Calculated properties

r²SCAN+rVV10//rev-vdW-DF2 gives solid Ti(C13H21)2H (C13H21 has SMILES Cc1c(C)c(C)[c-](C(C)(C)C)c1C) (molecular crystal, space group P-1, 4 formula units per primitive cell, an ordered model of a disordered crystal) (remark: the same calculation in rev-vdW-DF2 missed its lab check on differences between like compounds) an electronic sublimation energy (no vibrational corrections) of 144.0 kJ/mol and a ΔH_sub(298 K) estimated as ΔE_static − 2RT of 139.0 kJ/mol.
r²SCAN-D4//rev-vdW-DF2 gives MnSn(CO)5Cl3 as a crystalline solid (molecular crystal, space group P21/c, 8 formula units per primitive cell) (remark: the same calculation in rev-vdW-DF2 missed its lab check on differences between like compounds) an electronic sublimation energy (no vibrational corrections) of 100.3 kJ/mol, a heat of sublimation at 298 K of 94.4 kJ/mol and a D4 London dispersion contribution to the sublimation energy (no vibrations) of 54.0 kJ/mol.